transition-state theory on r2SCAN+rVV10 run on clean Si(001)-(2×1) surface, reaction SbH3(g) → SbH2* + H* (dissociative adsorption) at neighbouring atoms of two dimers in one row (bare Si and bare Si), surface cell area 2.36 nm² (remark: this method missed its lab check on barriers; a state with two lone dangling bonds may have a lower, spin-polarized form) finished: common logarithm of the barrier-crossing frequency per free site, in s⁻¹, from the gas at 1 Torr and 1000 °C = 4.2